DFT results

At the r²SCAN+D4 level, the Bi₂AsS₂ (100) surface (space group P-1, no. 2) shows a surface formation energy of 0.2 J/m^2. At the r2SCAN level, the (01-12) surface of Ti2W (space group P-3m1) shows a surface formation energy of 2.3 J/m^2. According to r2SCAN, the Cs₁₂Hg₁₁SnSb₁₂Se₃₆ (010) surface (space group Cm, no. 8) has a surface formation energy of 0.2 J/m^2. At the r2SCAN level, the Sr₁₆ZrGe₁₅O₄₈ (100) surface (space group Fm-3m, no. 225) shows a surface formation energy of 1.2 J/m^2. At the r²SCAN+U+rVV10 level, the (100) facet of jacobsite (manganese ferrite) shows a surface formation energy of 1.5 J/m^2. At the r2SCAN level, the FeCoSi₂ (021) surface (space group P2₁, no. 4) shows a surface formation energy of 2.2 J/m^2. According to r2SCAN, the (010) surface of Ca2HfO4 (space group Pbam) has a surface formation energy of 1.3 J/m^2. According to r2SCAN, the (1-10) surface of Ba8AlRh7F40 (space group P-1) has a surface formation energy of 0.2 J/m^2. According to r2SCAN, the Lu₄Hf₃O₁₂ (111) surface (space group P-1, no. 2) has a surface formation energy of 1.1 J/m^2. At the r²SCAN+rVV10 level, the (103) surface of Ba2In5P5 (space group Pnma) shows a surface formation energy of 0.8 J/m^2. According to r2SCAN, the La₂TiPd₉ (001) surface (space group P4/mmm, no. 123) has a surface formation energy of 1.4 J/m^2. At the r²SCAN+U+rVV10 level, the (0001) surface of Ti2GeO6 (space group P-31m) shows a surface formation energy of 1.1 J/m^2. At the r²SCAN+rVV10 level, the (21-31) surface of Y6WO12 (space group R-3) shows a surface formation energy of 1.2 J/m^2. At the PBEsol level, the Ru₅Si₃ (201) surface (space group Pbam, no. 55) shows a surface formation energy of 2.4 J/m^2. At the r2SCAN level, the Ti₈MnCu₃ (100) surface (space group P4/mmm, no. 123) shows a surface formation energy of 2.2 J/m^2. According to PBEsol, the C49 zirconium disilicide (010) surface has a surface formation energy of 1.9 J/m^2. At the r2SCAN level, the platinum monoboride (0001) surface (space group R-3m, no. 166) shows a surface formation energy of 2.2 J/m^2. At the PBEsol level, the Ca₄Zn₃Si (001) surface (space group Pmm2, no. 25) shows a surface formation energy of 0.5 J/m^2. At the r2SCAN level, the stannite Cu₂HgSnS₄ (001) surface shows a surface formation energy of 0.3 J/m^2. According to r2SCAN, the (321) surface of W5Ge3 (space group I4/mcm) has a surface formation energy of 1.7 J/m^2. According to r2SCAN, the (001) surface of Pt2Mo-type MoNi2 (space group Immm) (no spin) has a surface formation energy of 2.9 J/m^2. According to r2SCAN, the (111) surface of Nb3Mo (space group P4/mmm) has a surface formation energy of 2.6 J/m^2. According to r2SCAN, the Sr₄FeO₆ (02-21) surface (space group R-3c, no. 167) has a surface formation energy of 0.9 J/m^2. According to r2SCAN, the Sc₃Se (011) surface (space group Pnma, no. 62) has a surface formation energy of 1.1 J/m^2. At the LDA level, the Ti₃NbAl₂C₂ (01-11) surface (space group P3m1, no. 156) shows a surface formation energy of 2.6 J/m^2. At the r²SCAN+rVV10 level, the Cd₂TeS (010) surface (space group Cm, no. 8) shows a surface formation energy of 0.4 J/m^2. At the r²SCAN+rVV10 level, the Mg₂Hg₂CdSe₅ (001) surface (space group I-4m2, no. 119) shows a surface formation energy of 0.3 J/m^2. According to r2SCAN, the FeCo₂B (122) surface (space group Pnma, no. 62) has a surface formation energy of 2.8 J/m^2. At the PBEsol level, the Ti₅Si₃C (0001) surface (space group P6₃/mcm, no. 193) shows a surface formation energy of 2.4 J/m^2. According to r2SCAN, the Fe₂Pt₃Al (103) surface (space group P4/mmm, no. 123) has a surface formation energy of 1.6 J/m^2. At the r²SCAN+D4 level, the (0001) surface of GeAs2Se4 (space group R-3m) shows a surface formation energy of 0.1 J/m^2. According to r2SCAN, the (211) surface of Ir3Sn7 (space group Im-3m) has a surface formation energy of 0.7 J/m^2.